compound  system  method  remark  P–O distance for the attacked P and the double-bonded O [Å]  distance between the attacked P and the attacking H of the molecule [Å]  distance between the molecule's attacking and transferred hydrogen atoms [Å]  O–H separation, O of the double bond to the transferred H [Å]
borophosphosilicate glass with three B and two P to 14 Si (modelled as Si28B6P4O75)  reaction P=O + H2 → P(H)-OH of one molecule with one P=O bond, at one 1.46 Å bond picked for a low transition state, with the attacked P bonded to O at 1.46, O at 1.55, O at 1.57 and O at 1.57 Å, and the double bond's O to 1 P, with the molecule beside it, before it reacts  r2SCAN+rVV10  the glass is a bond-switching model  1.46  3.46  0.74  2.25